Calculated properties

## chlorinated α-Al2O3(0001), with 5.1 terminal Cl and 5.1 bridging OH per nm², N atom (in C9H24HfN3; bonded to 2 C and Hf, and to Al of the surface; one of 2 alike) of the adsorbed product of the step O-H* + Hf(NEtMe)4 → O-Hf(NEtMe)3* + HNEtMe, coverage 0.73 per nm²
r2SCAN+rVV10 results
remark: the product may have lower forms
d_min(N–C): 1.48 Å
max. N-C bond distance: 1.51 Å
r(N-Hf): 2.30 Å
adsorbate–surface N–Al bond length: 1.91 Å
z coordinate relative to the highest non-hydrogen atom of the slab without adsorbate: -0.2 Å

## bare (100)-oriented silicon surface with asymmetric dimers in a primitive (2×2) pattern, N atom (bonded to 2 C and Zr, and to Si of the surface; one of 2 alike) of intact adsorbed Zr(NEtMe)4, surface coverage 0.42 nm⁻²
r2SCAN+rVV10 results
remark: partly dissociated, with a bond stretched by over 18%
d_min(N–C): 1.48 Å
max. N-C bond distance: 1.49 Å
r(N-Zr): 2.43 Å
adsorbate–surface N–Si bond length: 1.85 Å
z coordinate relative to the highest non-hydrogen atom of the slab without adsorbate: 1.3 Å